Calculated properties

DFT (LDA) run on vacancy-ordered double perovskite rubidium hexachlorohafnate (Fm-3m) (remark: doubtful: it includes the strain energy of another functional's geometry) finished: formation enthalpy = -2.17 eV/atom
hybrid DFT (HSE06) run on UOS (uranium oxysulphide) (P4/nmm) (remark: doubtful) finished: computed E_gap = 0.34 eV
DFT (LDA) run on TiNi3Si8 (C2/m) finished: mean density of states in a window of roughly ±0.4 eV centred on E_F = 0.398 states/eV per atom
SevenNet-l3i5 (machine-learned potential) run on NiBiTe (P3m1) finished: bulk modulus B_0 = 42 GPa
MVS run on Hf3Ti2C2N3 (R-3m), neutral Hf vacancy (next to 6 N), 40-atom cell finished: mean density of states in a window of roughly ±0.4 eV centred on E_F = 0.234 states/eV per atom
rVV10 run on NbSnPt2S8 (C2/m), neutral Pt-on-S antisite (site 2 of 4), 24-atom cell (remark: doubtful: the average over energy may be far from the value at the Fermi level itself, and can even change the other way) finished: mean density of states in a window of roughly ±0.4 eV centred on E_F = 0.231 states/eV per atom
DFT (r2SCAN) run on CdZn5S5Se (Cm), neutral selenium antisite on the sulfur site (site 1 of 5), relative to the pure elements, supercell of 36 atoms finished: defect formation enthalpy ΔH_f = 0.35 eV
DFT (PBEsol) run on Zr6AgIn (Pm-3), substitutional magnesium on the indium site, site fraction 1/4 finished: energy of substitution = 1.51 eV
TPSS run on zinc-blende beryllium sulphide, substitutional antimony on the beryllium site, site fraction 1/16 (remark: doubtful: the moment doesn't fit the electron count, so bands are partly filled on this k-mesh) finished: total spin moment per cell = 0.778 μB, maximum spin magnetic moment on a single atom = 0.148 μB
SevenNet-0 (machine-learned potential) run on AlTaSeS3 (C2/m) (remark: doubtful: it includes the strain energy of another functional's geometry) finished: formation enthalpy = -0.92 eV/atom
DFT (PBEsol) run on Co8Al (I4/mmm) finished: mean density of states in a window of roughly ±0.2 eV centred on E_F = 0.992 states/eV per atom, spin polarisation near the Fermi level = -57.96 %, arithmetic mean of the Voigt and Reuss shear moduli = 104.7 GPa, VRH Young's modulus = 271.3 GPa, elastic stiffness c11 = 375.8 GPa, elastic stiffness c12 = 104.4 GPa
DFT (PBEsol) run on FeIrCo4 (Pmmm) (remark: not the ground state) finished: mean density of states in a window of roughly ±0.2 eV centred on E_F = 1.363 states/eV per atom, spin polarisation near the Fermi level = -21.92 %, arithmetic mean of the Voigt and Reuss shear moduli = 115.5 GPa, VRH Young's modulus = 295.8 GPa, maximum spin magnetic moment on a single atom = 2.557 μB, polycrystalline Poisson's ratio ν (Hill average) = 0.281